## zinc-blende GaP (#216), interstitial Ar (Arᵢ), in the growth that favours it most, with chemical potentials relative to the elements of 0 eV for Ar
r2SCAN with HSE06 band edges results
remark: a lower state may be missing; not checked against measurements
defect formation energy at the valence band maximum (q = +2): 4.55 eV
defect formation energy at the valence band maximum (q = +1): 5.83 eV
defect formation energy at the valence band maximum (q = 0): 5.90 eV
formation energy with the Fermi level at midgap: 5.90 eV

## gas-phase ligand exchange NiCp2 + Al(CH3)3 → Ni(CH3)Cp + Al(CH3)2Cp
ωB97X-D3(BJ) results
Δ_rS(298 K, 1 bar): 34.5 J/(mol K)

## the reaction Ni(CH3N(CH2)CH2CH2N(CH3)CH3)Cl2* → NiCl2* + CH3N(CH2)CH2CH2N(CH3)CH3* on Al/Ni-terminated NiAl(110)
optB88-vdW//rev-vdW-DF2 results
remark: this method puts whole depositions too far uphill
reaction energy with each species adsorbed separately: 0.00 eV

## α-Al₂O₃(0001) after hydroxylation, with 5.1 OH/nm² in terminal and 5.1 OH/nm² in bridging positions, surface Al atom (bonded to 4 O, and to Br of the adsorbate; 1.6 Å below the adsorbate-free surface's top heavy atom) beside reacted HBr (split into Br (on Al) and H (on O)), coverage 0.73 per nm²
PBEsol ΔSCF on r2SCAN+rVV10 geometries results
remark: its lab check passed, but had no case like this; its calibration, in a metal, may not carry over; other products may be lower
BE(Al 2p3/2) relative to E_vac of the surface prior to adsorption (single-line experimental calibration): 80.02 eV

## InAlP₂:Si (P-4m2, [Si] = 6.8×10²⁰ cm⁻³, 6.25% of Al sites), ordered alloy, periodic array of neutral dopants, at the undoped r2SCAN lattice, no spin-orbit coupling
DFT-r2SCAN results
remark: the same calculation in HSE06 missed its lab check; the sampled k-points may miss some valleys
Fermi level relative to the valence band maximum: 2.112 eV
optical (conductivity) effective mass of electrons: 0.476 mₑ
bare plasma frequency ω_p: 1.40 eV

## amorphous In-Zn-O with In:Zn = 2:1, hydroxyl's O at interstitial H (charge +1)
HSE06 ΔSCF on r2SCAN geometries results
remark: a learned potential made the glass; without the cell's charged background, about 0.2 eV higher per unit of positive charge; some sites aren't minima in HSE06; some sites include a lasting rearrangement of the glass
mean O 1s binding-energy shift of the 3 sites coordinated by 1 In and 1 Zn, referenced to the mean for O in the defect-free film: 1.37 eV
mean O 1s binding-energy shift of the 4 sites coordinated by 1 In and 2 Zn, referenced to the mean for O in the defect-free film: 1.70 eV

## amorphous In-Ga-O with In:Ga = 1:1, O atom (bonded to 1 In and 2 Ga; 3.45 Å from the defect) at interstitial H (charge +1; as a hydroxyl; nearest metals Ga at 2.4 Å, Ga at 2.5 Å, In at 2.6 Å, In at 2.6 Å and In at 2.7 Å)
HSE06 on r2SCAN geometries results
remark: such values missed their lab check; a learned potential made the glass
nuclear quadrupole coupling constant C_Q of ¹⁷O: 6.09 MHz

## amorphous In-Ga oxide (In:Ga = 1:2), Ga atom (bonded to 5 O; 2.84 Å from the defect) at an O vacancy holding one H (charge +1; as H on metal; the missing O was bonded to 1 In and 2 Ga; nearest metals Ga at 1.9 Å, In at 2.3 Å, Ga at 2.5 Å, Ga at 2.8 Å and Ga at 3.5 Å)
LAK on r2SCAN geometries results
remark: such values missed their lab check; a learned potential made the glass
C_Q (e²qQ/h) of ⁷¹Ga: 9.8 MHz

## HfO2 (Pca21), Ta on Hf's site next to Y on Hf's site, in its lowest form at each charge
DFT-HSE06 results
remark: the supercell may bias an open shell's anisotropy; not checked against measurements
∂E^f/∂ε_biax, (001) plane, tensile ε > 0, q = +1, E_F = VBM: -61 meV/%
slope of defect formation energy vs. tensile strain, uniaxial stress along [100], charge +1, Fermi level at the valence band edge: -5 meV/%

## gaseous RuCpCl(CO), name: carbonylchloro(cyclopentadienyl)ruthenium
binary-encounter-Bethe (BEB) theory on G0W0 levels//ωB97X-D3(BJ) results
remark: not checked against measurements
electron-impact total ionization cross section (TICS) at 10 eV: 0.628 Å²
electron-impact total ionization cross section (TICS) at 12 eV: 2.06 Å²
electron-impact total ionization cross section (TICS) at 15 eV: 4.79 Å²
electron-impact total ionization cross section (TICS) at 20 eV: 9.85 Å²
electron-impact total ionization cross section (TICS) at 30 eV: 17.2 Å²
electron-impact total ionization cross section (TICS) at 50 eV: 23.1 Å²

## HfZrO₄ (#7), substitutional F on the O site adjacent to substitutional La on the Hf site (F_{O}–La_{Hf}), polar orthorhombic phase, Hf and Zr in alternate (001) planes, charge -1, spin 1/2, on the O site with 1 Hf and 2 Zr at a mean 2.11 Å, about C1 symmetry, nucleus: Zr with 7 O at 2.07 to 2.21 Å, 3.31 Å from the atom with the most spin
PBEsol on HSE06 geometries results
remark: not checked against measurements
⁹¹Zr nuclear quadrupole coupling constant (NQCC): 14.1 MHz

## V₂N (#162), substitutional Ti on the vanadium site (Ti_{V}), rich limits set by the pure elements or spontaneous vacancies, ignoring other compounds
RPBE on r2SCAN geometries results
remark: not checked against measurements
defect formation energy of dissolved Ti, V-rich chemical potentials, bulk Ti reference: -0.52 eV
defect formation energy of dissolved Ti, N-rich chemical potentials, bulk Ti reference: -1.79 eV

## bare (110) face of GaAs, C atom (bonded to 3 H and N; one of 2 alike) of intact adsorbed HNMe2, coverage 0.74 per nm²
r2SCAN ΔSCF on r2SCAN+rVV10 geometries results
remark: its lab check passed, but had no case like this
BE(C 1s) relative to E_vac of the surface prior to adsorption (single-line experimental calibration): 291.15 eV

## amorphous Ga₂O₃ (a-Ga₂O₃), O atom (bonded to 3 Ga; 2.11 Å from the defect) at interstitial H (charge +1; as a hydroxyl; nearest metals Ga at 2.4 Å, Ga at 2.5 Å, Ga at 2.7 Å, Ga at 3.0 Å and Ga at 3.5 Å)
HSE06 on r2SCAN geometries results
remark: such values missed their lab check; a learned potential made the glass; includes a lasting rearrangement of the glass
nuclear quadrupole coupling constant C_Q of ¹⁷O: -4.23 MHz

## zeta-Nb₂O₅, substitutional Ni on the Nb site (Ni_{Nb}), with the pure elements as reservoirs
DFT-HSE06 results
remark: a hybrid suits this metal reservoir poorly; not checked against measurements
formation energy with the Fermi level at midgap: 8.04 eV
preferred defect charge q with the electron chemical potential at mid-gap: -3 e
defect formation energy at the valence band maximum (q = +3): 5.65 eV
defect formation energy at the valence band maximum (q = +1): 7.88 eV
defect formation energy at the valence band maximum (q = -2): 12.55 eV
defect formation energy at the valence band maximum (q = -3): 14.16 eV

## GaAl₇N₈ (#8), substitutional Mn on the Al site (Mn_{Al}), an ordered alloy, on the 4b site with 4 N neighbours at a mean 1.89 Å
DFT-r2SCAN results
r_min(Mn–N), charge state q = +2: 1.81 Å
manganese displacement from the lattice site in the +2 charge state: 0.01 Å
r_min(Mn–N), charge state q = +1: 1.88 Å
manganese displacement from the lattice site in the +1 charge state: 0.04 Å
r_min(Mn–N), charge state q = 0: 1.92 Å
manganese displacement from the lattice site in the 0 charge state: 0.02 Å

## Q³ α-cristobalite SiO₂(101) surface (4.9 SiOH nm⁻²), band of the bend of OH bonded to Hf and Si (mixed with the Si-O stretch of OH bonded to Si; one mode per cell) at the reacting site before the step O-Hf(OMe)3* + H2S → O-Hf(OMe)2(SH)* + MeOH (earlier: Hf(OMe)4 monomer binds at O-H and loses OMe as MeOH), 1.6 nm² cell
DFT-PBEsol results
remark: such values missed their lab check in r2SCAN+rVV10
harmonic vibrational wavenumber ν̃: 923 cm^-1

## C interstitial near the SiO₂/4H-SiC(112̄0) interface, 4.6 Å into the amorphous SiO2 from interface 2, bonded to 1 O + 1 Si at charge +2, bonded to 1 O + 2 Si at charge -2
DFT-HSE06 results
remark: one site in one model
total spin magnetisation in charge state -1: 1 μ_B
shortest bond distance from the C atom, to a neighbouring O, charge state -1: 1.355 Å
IAO partial charge on C (charge state -1): -0.47 e
maximum on-site spin moment from Hirshfeld partitioning, on C, charge state -1: 0.58 μ_B

## amorphous In-Ga-Zn oxide (In:Ga:Zn = 1:2:1), O atom (bonded to 1 In and 2 Ga; 3.01 Å from the defect) at an O vacancy holding one H (charge +1; as H on metal; the missing O was bonded to 1 In, 1 Ga and 1 Zn; nearest metals Zn at 2.0 Å, Ga at 2.0 Å, In at 2.9 Å, Ga at 3.1 Å and Ga at 3.2 Å)
LAK on r2SCAN geometries results
remark: such values missed their lab check; a learned potential made the glass
nuclear quadrupole coupling constant C_Q of ¹⁷O: 5.52 MHz

## rock salt Al0.67Sc0.33N with As on 8.33% of the anion sites, stress-free, one quasi-random Al32Sc16N44As4 cell
DFT-PBEsol results
remark: the same calculation in r2SCAN+rVV10 missed its lab check
energy referenced to the wurtzite polymorph: 160.0 meV per formula unit

## Pt_i in amorphous Si₂N₂O, charge +3, Fermi level at mid-gap, mean over cells' lowest sites
DFT-r2SCAN results
remark: not checked against measurements; a learned potential made the glass; charge or spin leaves the guest in some cells; the guest binds to a flaw of the glass in some cells
solution energy relative to bulk Pt: 8.41 eV
solution energy referenced to the isolated Pt atom: 2.74 eV

## gaseous IrOF4, name: tetrafluorooxoiridium
binary-encounter-Bethe (BEB) theory on G0W0 levels//ωB97X-D3(BJ) results
remark: not checked against measurements
ionization rate constant K_iz for Maxwellian electrons at T_e = 2 eV: 4.4e-17 m³/s
ionization rate constant K_iz for Maxwellian electrons at T_e = 3 eV: 6.2e-16 m³/s
ionization rate constant K_iz for Maxwellian electrons at T_e = 5 eV: 6.3e-15 m³/s
ionization rate constant K_iz for Maxwellian electrons at T_e = 10 eV: 4.7e-14 m³/s

## CuAl₂ (#140), suspended (100)-oriented film, 0.8 nm in thickness,, 8 atomic layers, both faces Al-terminated and cut 1.09 Å above the next Al layer, with 3.5 Cl atoms/nm² adsorbed in an ordered layer on the top face, 300 K, current along [001]
RPBE on rescaled r2SCAN geometries results
remark: not checked against measurements
Sharvin conductance per unit width with E_F shifted by -0.2 eV: 7.95 G₀/nm
Sharvin conductance per unit width with E_F shifted by -0.1 eV: 7.97 G₀/nm
Sharvin conductance per unit width with E_F shifted by +0.1 eV: 7.63 G₀/nm
Sharvin conductance per unit width with E_F shifted by +0.2 eV: 7.34 G₀/nm

## Si(100)-(2×1), with one F on each dimer atom, etch step F(g) → F (on its neighbour Si), with the surface's Si-Si parted (the first reaction of F• near the C-Si back bond of (*Si)2CF2; once the site has reacted with 1 F2; C in place of the reacting Si atom), 1.18 nm² cell
r2SCAN+rVV10 results
remark: this method missed its lab check on barriers; a barrierless path may exist; a lower path may exist; another bond may react more easily; its electronic state is in doubt; semilocal DFT tends to lower or remove radicals' barriers; the etchant has already bound at the start; the path was followed in a higher electronic state; the saddle covers only part of the step; the saddle may be that of another motion
reverse activation energy: 0.61 eV

## zinc-blende CdS (F-43m), Pd on Cd's site
DFT-HSE06 results
remark: a charge may not be stable
maximum stable charge state: 2 e

## wurtzite AlN (#186), substitutional Ir on the Al site (Ir_{Al}), charge -1, 3 unpaired electrons
DFT-PBEsol results
on-site force constant of Ir along the softest direction: 7.7 eV/Å²
Ir self-force constant in the principal direction of intermediate stiffness: 7.7 eV/Å²
largest eigenvalue of the on-site force-constant matrix of Ir: 12.7 eV/Å²

## pristine (111) facet of Rh, ordered monolayer of the alcohol C10H5F17O (R-OH → RO* + ½ H2, R = 1H,1H,2H,2H-perfluorodecyl), 3.22 molecules per nm², 2 per cell
optB88-vdW on rev-vdW-DF2 geometries results
remark: not checked against measurements
ΔE_rxn per molecule (vs uncoated surface + gas, negative if favourable): -1.45 eV

## monoclinic ZrO2 (P21/c), Tc on Zr's site, net spin 2 μB at charge +1 and 3 μB at charge 0
HISS results
remark: this method missed its lab check
(+/0) donor level above the valence band: 2.13 eV
(+/0) donor level below the conduction band: 4.00 eV

## antipolar orthorhombic (Pbca) ZrO2 with N on 1.56% of the anion sites and H on 1.56% of the anion sites, stress-free, Zr32O62NH cell
r2SCAN+rVV10 results
remark: not checked against measurements
calculated E_g (counting any defect levels): 3.87 eV

## wurtzite GaN (P63mc), Fe on Ga's site next to Ge on Ga's site, charge +1, spin 5/2, about Cs symmetry, nucleus: Ga with 4 N at 1.93 to 1.99 Å, 3.18 Å from the atom with the most spin, mean of 2 alike
DD-PBE0 on HSE06 geometries results
remark: the isotropic part lacks core polarization
isotropic hyperfine parameter a(⁶⁹Ga): 7.63 MHz
anisotropic part (A∥ − a_iso)/2 of the ⁶⁹Ga hyperfine interaction: 1.11 MHz

## a single Ni adatom on W(110) under 1.5% of biaxial compression
transition-state theory on r2SCAN+rVV10 results
remark: not checked against measurements
single-path hopping rate in the most favourable direction at 25 °C: 3400 s⁻¹
single-path hopping rate in the most favourable direction at 100 °C: 180000 s⁻¹
single-path hopping rate in the most favourable direction at 250 °C: 1.6e+07 s⁻¹
single-path hopping rate in the most favourable direction at 400 °C: 1.9e+08 s⁻¹

## amorphous In-Ga-Zn oxide (In:Ga:Zn = 1:4:1), O atom (bonded to 1 In and 2 Ga; 2.70 Å from the defect) at an O vacancy holding one H (charge +1; as H on metal; the missing O was bonded to 3 Ga and 1 Zn; nearest metals Ga at 1.8 Å, Ga at 2.0 Å, Ga at 2.4 Å, Zn at 2.6 Å and Ga at 3.6 Å)
DFT-r2SCAN results
remark: not checked against measurements; a learned potential made the glass; without the cell's charged background, about 0.2 eV higher per unit of positive charge; with the core hole its sign may differ
ΔE_B(O 1s, initial state) with respect to the pristine-film O average: 0.10 eV
defect-induced initial-state shift in the O 1s binding energy of the same atom: 0.21 eV